formula	symmetry	case	method	N(E) within ~0.4 eV of EF [states/eV per atom]
LiIrGa2	Fm-3m	Sn substituting for Ga, 1 in 16	DFT (LDA)	0.389